DFT (r2SCAN) predicts that a Zn atom (bonded to 4 O; to 5 O without the defect; 2.59 Å from the defect) at an O vacancy holding one H (charge -1; as H on metal; the missing O was bonded to 2 In, 1 Ga and 1 Zn; nearest metals Ga at 1.7 Å, Zn at 2.6 Å, In at 2.6 Å, In at 3.0 Å and Zn at 3.4 Å) in low-density a-InGaZnO4 model with ρ = 4.75 g·cm⁻³ (remark: such values missed their lab check; a learned potential made the glass; it may ionize in a larger cell; metals trap two of the electrons, and in HSE06 such forms are almost never as stable as charge +1; includes a lasting rearrangement of the glass; the sign means little, as η is near 1) has a zinc-67 quadrupolar coupling C_Q of -40.6 MHz and an asymmetry parameter η of the electric field gradient tensor of 0.95.